* rutile-structured TiO2 with 2 aluminum substituted for titanium and 1 missing oxygen atom per 8 formula units, lowest arrangement found, (001) film at 0% biaxial strain, space group Cm, the ideal rutile cell's axes a ≤ b: PBEsol on r2SCAN+rVV10 geometries (remark: this method missed its lab check) ion-clamped dielectric constant in the a direction 5.57, optical dielectric constant along the b axis 5.57, high-frequency dielectric constant along c 6.51